r2SCAN run on Fe-Ir compound FeIr₃ in Pmmn finished: total magnetic moment per atom = 0.00 μB/atom
r2SCAN run on Ni-Pt compound Ni₄Pt₃ in I4/mmm finished: K0 = 234 GPa
r2SCAN run on AgSiP in R3m finished: electron DOS mass mde = 0.68 m_0, conduction band effective density of states Nc at room temperature = 1.4e+19 cm⁻³, energy difference between the first and second conduction bands = 1.55 eV, hole effective mass mh* = 0.38 m_0, mh* (DOS) = 3.3 m_0, effective density of states for holes at room temperature = 1.5e+20 cm⁻³
r²SCAN shifted to the HSE06 gap run on SrHBr in P4/nmm finished: direct absorption edge (α = 1 μm⁻¹) = 5.29 eV, theoretical blueshift of the absorption onset from the bandgap = 0.43 eV, direct absorption edge (α = 10 μm⁻¹) = 5.91 eV, direct absorption coefficient at 589 nm = 0.00 per μm, photovoltaic efficiency limit of a 0.5 μm film from direct optical transitions = 0.0 %
HSE06 run on SrTiGe₂O₇ in C2 finished: theoretical smallest direct gap = 4.84 eV, theoretical SOC-corrected band gap = 4.81 eV
r2SCAN run on Ti5AuSb3 in P63/mcm finished: number of 5p electrons per antimony atom in filled states = 3.8, Sb 5p-band center vs. EF (occupied states) = -3.88 eV
r2SCAN run on BaAuZn2Al in Imm2 finished: avg. Bader vol. (Ba) = 26.1 Å3, avg. Bader vol. (Au) = 31.5 Å3, avg. Bader vol. (Zn) = 20.0 Å3, avg. Bader vol. (Al) = 14.7 Å3
r2SCAN run on MgZr₄InN₂ (magnesium zirconium indium nitride) in P6̄m2 finished: principal EFG component Vzz at the Mg site = -2.21 ×10²¹ V/m², ηQ(Mg) = 0.00, magnitude of the Mg quadrupole coupling constant = 10.6 MHz, max. NQR freq. (Mg) = 3.18 MHz, principal EFG component Vzz at the In site = -25.0 ×10²¹ V/m², ηQ(In) = 0.00